Si(111):H (1 H per top Si), etch step (*Si)GeH2F + HCl(g) → *SiH + GeH2ClF(g) (HCl breaking the last Ge-Si back bond), 1.15 nm² slab model; r2SCAN+rVV10; final-state length of the newly formed Si–H bond 1.50 Å